| Formula | Space group | Functional | Computed monolayer E_g,dir − E_g [eV] | Isolated-layer ionization energy IE (work function if metallic) [eV] | Vacuum potential step across an isolated monolayer [eV] | Computed band gap increase from bulk to freestanding monolayer [eV] | Areal magnetization of an isolated monolayer [μB per nm²] |
|---|---|---|---|---|---|---|---|
| 2H-VSe2 | P63/mmc | r2SCAN+rVV10 | 0.00 | 5.92 | 0.00 | 0.34 | 10.4 |
| As2 Ca1 Pb1 Zn1 | R-3m, no. 166 | rev-vdW-DF2 | 0.00 | 3.77 | 0.00 | 0.68 | 0 |